Computed values

Q: What does DD-PBE0 on HSE06 geometries give for the (Ti_Hf–Zr_Hf) defect complex in polar orthorhombic HfO2 (Pca21, No. 29) (charge -2, spin 1, about C1 symmetry, nucleus: O with 1 Zr at 2.04 Å and 2 Hf at 2.10 to 2.14 Å, 3.56 Å from the atom with the most spin) (remark: the electron may be partly the host's own)?
A: The a_iso(¹⁷O) is -2.76 MHz, the ¹⁷O anisotropic hfi parameter (A∥ − a)/2 is -0.64 MHz, the ¹⁷O NQCC is 1.39 MHz and the Voronoi spin population of the atom is 0.013 electrons.

Task: estimate the HSE06 result for the (F_O–V_O) defect complex in theta-Al2O3 (charge 0, spin 1/2, on the O site with 3 Al at a mean 1.83 Å and the O site with 3 Al at a mean 1.79 Å, about C1 symmetry, nucleus: O with 3 Al at 1.75 to 1.89 Å, 3.09 Å from the atom with the most spin).
Answer: a_iso(¹⁷O) -37.6 MHz, ¹⁷O anisotropic hfi parameter (A∥ − a)/2 -4.74 MHz, ¹⁷O NQCC 2.78 MHz, nuclear quadrupole coupling asymmetry η 0.33, Voronoi spin population of the atom 0.037 electrons and local s-channel spin population (PAW-sphere projection) 0.004 electrons